L12 TiPd3 (Pm-3m), (100) surface, ending in half a plane of Pd over TiPd; r2SCAN meta-GGA; azimuthally averaged tensile surface stress 2.0 N/m
δ-Ni2Al3, Al_i diffusion, path: the easiest; r2SCAN on a learned potential's paths; E_m 0.66 eV
rock-salt MgS (Fm-3m), interstitial Li, in the growth that favours it most; r2SCAN with HSE06 band edges; formation energy with the Fermi level at midgap 0.70 eV
Sr2BiV3O11 (P-1), self-trapped electron; r2SCAN meta-GGA; polaron stabilization energy 0.73 eV; trap level below the conduction band edge 1.74 eV; energy cost of the lattice distortion 1.01 eV; activation energy for hopping 0.31 eV
Be2GeSiAs4 (I-4), neutral As monovacancy, As-rich limit; r2SCAN meta-GGA; E_form 3.05 eV
diamond-cubic C, Sb_i diffusion, q = +1, unpaired electrons: 2; RPA+ on r2SCAN's orbitals (remark: The final single points moved r2SCAN's barrier by +0.16 eV, so it depends on the k-points, or on which electronic state a run finds; If the spin changes on the way, to 0 unpaired electrons, the barrier in r2SCAN could be as low as 5.20 eV; If the spin changes on the way, to 0 unpaired electrons, the barrier in HSE06 could be as low as 5.27 eV; r2SCAN's own value at that k-point differs by 0.73 eV from that with the cell's usual sampling, so the defect's levels disperse or its state differs; The program warned of lost_moment); three-dimensional diffusion barrier 6.62 eV
BaAl2O(BO3)2 (R32), (01-12) surface, top layer B, then O, from the bulk band edges; r2SCAN meta-GGA; ionisation energy 5.81 eV
stannite Cu2ZnSiTe4 (I-42m), (101) surface, ending in half a plane of Zn over Te; r2SCAN+rVV10; azimuthally averaged tensile surface stress -0.2 N/m
wurtzite CdTe, Te self-interstitial; r2SCAN+rVV10 with HSE06 band edges; N_unpaired (q = +1) 1; N_unpaired (q = 0) 0.00
ThS2Br2 (P-1); r2SCAN+rVV10; distance to the convex hull 37 meV per atom; cohesion energy 4.76 eV/atom; volumetric mass density 4.89 g/cc; ΔH_f (incl. SOC) -1.662 eV/atom
SnP2O6 (P2_1/c), (100) surface, top layer Sn, then O; r2SCAN+rVV10; surface formation energy 0.12 J/m2
orthorhombic BaF2 (Pnma), (100) surface, ending in F over F and 2 Ba, from the bulk band edges; HSE06 hybrid DFT; ionisation energy 8.90 eV
CsP7 (Pbcm), (110) surface, top layer 2 Cs, then P, from the bulk band edges; r2SCAN+rVV10; ionisation energy 3.36 eV
Mg2B (R3m), (0001) surface, ending in Mg over Mg and 2 B; r2SCAN meta-GGA; WF 4.01 eV
Ba2ZnSi2O7 (C2/c), Si-on-Zn antisite; r2SCAN with HSE06 band edges (remark: further charges may be stable); 0–0 transition energy for hole capture starting from charge state 0 4.32 eV; Franck–Condon relaxation energy on hole trapping by the 0 charge state 1.80 eV; average vibrational quantum for hole capture by a center of charge 0 64 meV; lower-bound Huang-Rhys factor for capture of a hole by the defect with charge 0 28.1; classical activation energy for non-radiative capture of a hole by the defect with charge 0 0.89 eV; luminescence peak if a centre of charge 0 captures a hole radiatively 2.52 eV
SrMgSi2P4 (I-4), (110) surface, top layer P, then SrSi, from the bulk band edges; r2SCAN meta-GGA; E_vac − E_CBM 2.43 eV